Pb4TeSSe2 (110) surface (P4mm), 15.4 Å thin film; PET-MAD-S 1.6 (machine-learned potential); γ_surf 0.2 J/m²